Computed values

At the r2SCAN on r2SCAN+rVV10 geometries level, an N atom (in C9H17HfN2; bonded to 2 C and Hf, and to Hf of the surface; one of 2 alike) of the adsorbed product of the step HfCp(NMe2)3 → Hf(C5H5)(NMe2)2* + NMe2* on pristine monoclinic HfO$_{2}$($\bar{1}$11) (coverage 0.76 × 10¹⁴ cm⁻²) (remark: the product may have lower forms) shows a ground-state q$_{Bader}$(N) of -1.31 e, a Bader charge on N in the core-hole state, including the charge of the hole of -1.22 e, a core-hole-induced increase in the adsorbate's Bader electron count (overestimates CT) of 0.23 and a highest minus lowest initial-state N 1s core-level shift (CLS) among like atoms of 0.33 eV.
At the r2SCAN on r2SCAN+rVV10 geometries level, a surface N atom (bonded to 2 H and Si, and to Mg of the adsorbate; donating an H bond to N; 0.1 Å above the adsorbate-free surface's top heavy atom) beside intact adsorbed MgCp2 on β-Si$_{3}$N$_{4}$ (0001) facet functionalized with NH$_{2}$ at 6.0/nm² and NH at 6.0/nm² (coverage 0.67 × 10¹⁴ cm⁻²) (remark: partly dissociated, with a bond stretched by over 18%) shows a ground-state q$_{Bader}$(N) of -1.72 e and a Bader charge on N in the core-hole state, including the charge of the hole of -1.51 e.
According to r2SCAN on r2SCAN+rVV10 geometries, an N atom (in C6H19N3Sb; bonded to 2 C and Sb; accepting an H bond from O) of reacted Sb(NMe2)3 (turned into C6H19N3Sb (with H from the slab, on O)) on α-cristobalite SiO$_{2}$(101) slab with single (Q3) silanols at a coverage of 4.9 nm⁻² (coverage 0.61 × 10¹⁴ cm⁻²) (remark: other products may be lower; less sure, as electrons probably drifted into a level that the hole pulls down) has a Bader charge on N in the core-hole state, including the charge of the hole of -1.19 e and a core-hole-induced increase in the adsorbate's Bader electron count (overestimates CT) of 0.14.
According to r²SCAN, an N atom (bonded to 6 Ti at 2.07 to 2.25 Å; 4.4 Å into the electrode from the electrode's outer plane) in a stack of m-phase HfO$_{2}$(010) film between TiN(001) contacts with 7.5 added oxygen atoms per square nanometer (remark: one small model of the interface) has a q$_{Bader}$(N) in the ground state of -1.81 e.
At the r2SCAN on r2SCAN+rVV10 geometries level, an N atom (bonded to C and N, and to Al of the surface) of intact adsorbed 1,2,4-triazole on amorphous Al$_{2}$O$_{3}$ surface at a coverage of 7.2 OH per nm² (coverage 0.90 × 10¹⁴ cm⁻²) (remark: one small patch, and a learned potential made the glass; the surface is metastable, as it has a lower form) shows a ground-state q$_{Bader}$(N) of -0.91 e, a Bader charge on N in the core-hole state, including the charge of the hole of -0.87 e and a core-hole-induced increase in the adsorbate's Bader electron count (overestimates CT) of 0.11.
At the r2SCAN on r2SCAN+rVV10 geometries level, an N atom (bonded to H, C and Si, and to Si of the surface) of intact adsorbed SiH2(NHtBu)2 on bare CoSi2(111), ending in a Si-Co-Si trilayer (coverage 0.91 per nm²) (remark: at best metastable, as a reacted form is lower) shows a ground-state q$_{Bader}$(N) of -1.58 e, a Bader charge on N in the core-hole state, including the charge of the hole of -1.41 e and a core-hole-induced increase in the adsorbate's Bader electron count (overestimates CT) of 0.41.
At the r2SCAN on r2SCAN+rVV10 geometries level, an N atom (bonded to H and 2 C, and to Mo of the surface) of intact adsorbed HNMe2 on pristine molybdenum (110) substrate (coverage 0.89 × 10¹⁴ cm⁻²) shows a ground-state q$_{Bader}$(N) of -1.22 e, a Bader charge on N in the core-hole state, including the charge of the hole of -1.25 e and a core-hole-induced increase in the adsorbate's Bader electron count (overestimates CT) of 0.43.
According to r²SCAN, a $\mathrm{F_{O}}$-$\mathrm{N_{O}}$ pair in Si$_{2}$N$_{2}$O (Cmc2$_{1}$, No. 36) (charge state 0) has a Bader partial charge q on one nitrogen atom lying 1.6 Å from the defect center of -2.23 e, an average net Bader charge of 2 silicon atoms at a distance of 2.1 Å from the defect centre of 3.10 e, an average net Bader charge of 2 nitrogen atoms at a distance of 2.3 Å from the defect centre of -2.30 e, an average net Bader charge of 2 silicon atoms at a distance of 2.3 Å from the defect centre of 3.08 e, an average net Bader charge of 2 nitrogen atoms at a distance of 2.6 Å from the defect centre of -2.30 e and an average net Bader charge of 2 nitrogen atoms at a distance of 3.4 Å from the defect centre of -2.31 e.
At the r²SCAN level, Sn on Ga's site next to interstitial F in wurtzite GaN (P63mc) (charge 0, atom: N with 3 Ga at 1.96 to 1.97 Å and 1 Sn at 2.06 Å, 2.1 Å from the defect) shows a N Bader charge q (ground state) of -1.60 e and a Δq$_{Bader}$(N) relative to the pristine bulk of 0.01 e.
At the r²SCAN level, the point defect $\mathrm{N_{i}}$ in ZB GaAs (charge -1, atom: N with 1 As at 1.84 Å and 2 Ga at 1.87 to 1.91 Å, part of the defect) shows a N Bader charge q (ground state) of -1.38 e.
According to r²SCAN, a $\mathrm{Ga_{Al}}$-$\mathrm{H_{i}}$ pair in w-AlN (charge state +1) has a Bader partial charge q on one nitrogen atom lying 3.4 Å from the defect center of -2.40 e, a Bader partial charge q on one nitrogen atom lying 3.5 Å from the defect center of -2.40 e, an average net Bader charge of 4 aluminum atoms at a distance of 4.0 Å from the defect centre of 2.41 e, a Bader partial charge q on one aluminum atom lying 4.5 Å from the defect center of 2.41 e, a Bader partial charge q on one nitrogen atom lying 4.8 Å from the defect center of -2.46 e and a Bader partial charge q on one aluminum atom lying 5.0 Å from the defect center of 2.41 e.
At the r2SCAN on r2SCAN+rVV10 geometries level, an N atom (bonded to 2 C and Ti, and to Ru of the surface; one of 3 alike) of intact adsorbed Ti(NMe2)4 on pristine ruthenium (0001) substrate (coverage 0.99 × 10¹⁴ cm⁻²) shows a ground-state q$_{Bader}$(N) of -1.18 e, a Bader charge on N in the core-hole state, including the charge of the hole of -1.18 e, a core-hole-induced increase in the adsorbate's Bader electron count (overestimates CT) of 0.69 and a highest minus lowest initial-state N 1s core-level shift (CLS) among like atoms of 0.09 eV.
At the r2SCAN on r2SCAN+rVV10 geometries level, an N atom (bonded to H and 2 C) of gaseous N,N'-di-tert-butylacetamidine (HtBu-amd) (free molecule) shows a ground-state q$_{Bader}$(N) of -1.27 e and a Bader charge on N in the core-hole state, including the charge of the hole of -1.20 e.
At the r2SCAN on r2SCAN+rVV10 geometries level, an N atom (bonded to 3 C, and to Cu of the surface) of intact adsorbed NMe3 on pristine copper (111) substrate (coverage 1.14 × 10¹⁴ cm⁻²) shows a ground-state q$_{Bader}$(N) of -1.12 e, a Bader charge on N in the core-hole state, including the charge of the hole of -1.13 e and a core-hole-induced increase in the adsorbate's Bader electron count (overestimates CT) of 0.34.
At the r2SCAN on r2SCAN+rVV10 geometries level, an N atom (bonded to 3 C) of gaseous N,N'-diisopropyl-N'',N''-dimethylguanidine (Hguan) (free molecule) shows a ground-state q$_{Bader}$(N) of -1.23 e and a Bader charge on N in the core-hole state, including the charge of the hole of -1.17 e.
At the r²SCAN level, an added nitrogen atom in amorphous Ti$_{37}$Al$_{27}$C$_{36}$ (in one cell, at the highest saddle of the easiest endless path, with nearby atoms Al 1.81, Al 1.85, Al 1.93, Ti 2.41 Å away) (remark: a learned potential made the glass) shows a partial charge on nitrogen from Bader analysis of -2.49 e, a partial atomic volume Ω_N (rough estimate) of 6.3 Å³ and a maximum host-atom displacement d$_{max}$ (found for aluminum) of 0.47 Å.
At the r²SCAN level, N on S's site next to interstitial H in 2H-WS2 (P63/mmc) (2H polytype, at the measured lattice, charge 0, atom: N with 1 H at 1.02 Å and 3 W at 2.10 Å, part of the defect) shows a N Bader charge q (ground state) of -1.36 e.
According to r2SCAN on r2SCAN+rVV10 geometries, an N atom (bonded to 2 C, and to Ge of the surface) of intact adsorbed pyridine on adsorbate-free Ge(100) with buckled Ge-Ge dimers in a p(2×2) arrangement (coverage 0.78 × 10¹⁴ cm⁻²) has a ground-state q$_{Bader}$(N) of -1.37 e.
According to r2SCAN on r2SCAN+rVV10 geometries, an N atom (in C2H6N; bonded to 2 C, and to Ir of the surface) of reacted ZrCp(NMe2)3 (split into C9H17N2Zr (on Ir) and C2H6N (on Ir)) on bare Ir(111) (coverage 0.98 per nm²) (remark: other products may be lower) has a ground-state q$_{Bader}$(N) of -1.09 e, a Bader charge on N in the core-hole state, including the charge of the hole of -1.13 e and a core-hole-induced increase in the adsorbate's Bader electron count (overestimates CT) of 0.78.
At the r²SCAN level, the point defect $\mathrm{N_{i}}$ in IrAl (Pm$\bar{3}$m, No. 221) (other low-energy N site, coordination shell 4 Al + 2 Ir, distance to nearest ideal Ir position 1.50 Å) (remark: the real crystal is probably full of vacancies, unlike this ideal one) shows a q$_{Bader}$(N) of -2.00 e and a V$_{Bader}$(N) of 10.4 Å³.
According to r²SCAN, a $\mathrm{H_{i}}$-$\mathrm{H_{i}}$ pair in h-BN (at the measured lattice, charge 0, atom: N with 3 B at 1.45 Å, 2.4 Å from the defect) has a N Bader charge q (ground state) of -2.21 e and a Δq$_{Bader}$(N) relative to the pristine bulk of 0.01 e.
At the r2SCAN on r2SCAN+rVV10 geometries level, an N atom (bonded to 2 C and Sn, and to Zn of the surface) of intact adsorbed Sn(NMe2)4 on bare, unpassivated amorphous InGaZnO$_{4}$ (coverage 0.86 × 10¹⁴ cm⁻²) (remark: one small patch, and a learned potential made the glass) shows a ground-state q$_{Bader}$(N) of -1.21 e, a Bader charge on N in the core-hole state, including the charge of the hole of -1.18 e and a core-hole-induced increase in the adsorbate's Bader electron count (overestimates CT) of 0.27.
At the r²SCAN level, $\mathrm{N_{i}}$ migration in TiSi (Pnma, No. 62) (at the highest-energy saddle point for 3D diffusion, N coordinated by 1 Si and 3 Ti) shows a q$_{Bader}$(N) of -1.93 e and a V$_{Bader}$(N) of 11.8 Å³.
At the r2SCAN on r2SCAN+rVV10 geometries level, an N atom (bonded to H and 2 C) of gaseous imidazole (free molecule) shows a ground-state q$_{Bader}$(N) of -1.36 e and a Bader charge on N in the core-hole state, including the charge of the hole of -1.23 e.